Calculated properties

Q: What does GFN1-xTB (tight binding) give for Ga3AlO6 [R32] (R32 order with 38% unlike pairs)?
A: The atomic volume is 10 Å³ per atom.

As measured, ZrSiO4 (α, I41/amd) has a density of 4.7 g/cm³.
Q: What does DFT-PBEsol give for ZrSiO4 (zirconium orthosilicate) [R-3m]?
A: The crystal density is 5.427 g/cm^3, the mean nearest-neighbour distance is 1.958 Å, the a-axis length is 3.526 Å, the c is 15.63 Å and the average nearest-neighbor distance at the 8-coordinate Si site is 2.021 Å.

Q: What does DFT-PBEsol give for chalcopyrite cadmium silicon arsenide?
A: The harmonic mean of the directional hole effective masses is 0.103 m0.

Q: What does DFT (LDA) give for a 2D slab of SnGeBi4Te8 (remark: doubtful: the k-points may have missed a band edge, or a crossing of bands)?
A: The theoretical energy band gap is 0.3 eV.

Q: What does GFN1-xTB (tight binding) give for In2Ga3AlN6 [Cm]?
A: The incompressibility is 91 GPa.

Q: What does PET-OMat-S (machine-learned potential) give for MnMgO3 [I4/mcm]?
A: The minimum optical phonon frequency ω_min at the Γ point (imaginary modes negative) is -280.3 cm-1.

Task: estimate the DFT-PBE result for PbCdH4 [P4/mmm] (at 6 GPa).
Answer: theoretical energy band gap 0.0 eV

Q: What does PET-OMat-S (machine-learned potential) give for alpha-LiAlO2 [R-3m] (+1% biaxial strain in the (0001) plane, other dimensions held)?
A: The strain energy is 2.453 meV/atom and the average in-plane normal stress (+ tensile, − compressive) is 4.657 GPa.

Task: estimate the revPBE result for CsCl-type RuTi.
Answer: density of states N(E) averaged over approximately EF ± 0.2 eV 0.266 states/eV per atom and mean Fermi velocity ⟨vF⟩ 6.427 10⁵ m/s

Task: estimate the PET-MAD-S 1.6 (machine-learned potential) result for MoWSi4 [C2/m] (under biaxial strain of -3% in the (001) plane).
Answer: atomic volume 13 Å³ per atom

Task: estimate the revPBE result for SiO2 (silicon dioxide) [I41/amd].
Answer: energy relative to the P3221 phase 288.2 meV/atom

Experiment gives unstrained Co3Y (PuNi3 type, R-3m) a = 5.005, c = 24.27 Å.
Task: estimate the DFT-PBEsol result for Co3Y [R-3m] (under biaxial strain of -2.4% in the (0001) plane).
Answer: a-axis length 4.769 Å, c 24.52 Å, crystal density 8.222 g/cm^3, mean nearest-neighbour distance 2.493 Å, minimum first-shell coordination distance d_min of Y 2.754 Å and maximum first-shell Y–neighbour separation r_max 3.413 Å

Q: What does vdW-DF-C09 give for PbCdO2 [P4mm] (remark: doubtful)?
A: The harmonic mean of the directional hole effective masses is 0.514 m0.

Q: What does revPBE give for SnAl2Ga2O8 [C2/m] (+3% axial strain in the [001] direction)?
A: The electron effective mass m* is 0.30 m0.

Task: estimate the r2SCAN+SOC result for Pb3Ge13 [P3m1] (remark: doubtful: it includes the strain energy of another functional's geometry).
Answer: formation energy per atom 0.2 eV atom⁻¹

Q: What does DFT-PBE give for MoV2N3 [Immm]?
A: The formation energy per atom is -0.7 eV atom⁻¹.